| Compound | Case | Method | Remark | Initial-state Bader charge of F (no core hole) [e] |
|---|---|---|---|---|
| F/a-HfO2 at 6.7 F atoms nm⁻² | F atom (bonded to Xe, and to Hf of the surface) of intact adsorbed XeF2, coverage 0.84 per nm² | r2SCAN on r2SCAN+rVV10 geometries | one small patch, and a learned potential made the glass; the surface is metastable, as it has a lower form; at best metastable, as a reacted form is lower | -0.65 |